Calculated properties

According to r2SCAN+rVV10 with HSE06 band edges, monolayer h-BN on Nb(100) has an Ec − EF at the interface of 1.631 eV and an EF − Ev at the interface of 3.99 eV.
At the r2SCAN+rVV10 with HSE06 band edges level, rhombohedral Ba3Nb2O8(0001) contacted by hexagonal C(0001) (remark: this method failed a lab check: a barrier's change between two metals on one substrate) shows an Ec − EF at the interface of 4.70 eV and an EF − Ev at the interface of 1.49 eV.